At the vdW-DF-cx level, a neutral Pt-on-As antisite defect (Pt_As) in AsInPt₅ [P4/mmm, no. 123] (pure-element reservoirs, 28-atom supercell) (remark: doubtful: it includes the strain energy of another functional's geometry) shows a formation energy of 1.9 eV.

At the PET-MAD-S 1.6 (machine-learned potential) level, a neutral Se vacancy (next to 1 Hf and 2 Sn) in HfSn2Se6 [C2/m] (27-atom cell, from the pure elements) (remark: doubtful: it includes the strain energy of another functional's geometry) shows a formation energy of 1.7 eV.

According to r2SCAN, a neutral Cu-on-Se antisite defect (Cu_Se) in orthorhombic copper diselenide (24-atom supercell, Se-rich conditions) (remark: doubtful: it includes the strain energy of another functional's geometry) has a formation energy of 1.4 eV.

According to MACE-MPA-0+D3(BJ) (machine-learned potential), a neutral Al-on-Y antisite defect (Al_Y) in Al₂LaO₆Y [Imm2, no. 44] (pure-element reservoirs, 40-atom supercell) has a formation energy of 4.1 eV.

At the PET-OMat-S+D3(BJ) (machine-learned potential) level, a neutral Ga-on-Cd antisite defect (Ga_Cd) in defect chalcopyrite cadmium gallium selenide [I4̄, no. 82] ((001) biaxial strain ε = +3%, 35-atom cell, relative to the pure elements) shows a formation energy of 0.5 eV.

According to MACE-MPA-0 (machine-learned potential), a neutral Sn-on-Si antisite defect (Sn_Si) (next to 4 Sn) in Ge₃SiSn₂ [P3m1, no. 156] (pure-element reservoirs, 36-atom supercell) has a formation energy of 0.1 eV.

At the PBE level, a neutral O vacancy (4-fold site) in Cu2CdSnO4 [P312] (24-atom cell, from the pure elements) (remark: doubtful: it includes the strain energy of another functional's geometry) shows a formation energy of 2.9 eV.

According to PBEsol, a neutral Sn-on-Te antisite defect (Sn_Te) (6-fold site) in Ge₃Se₂SnTe₂ [Pm, no. 6] (pure-element reservoirs, 32-atom supercell) (remark: doubtful: it includes the strain energy of another functional's geometry) has a formation energy of 1.4 eV.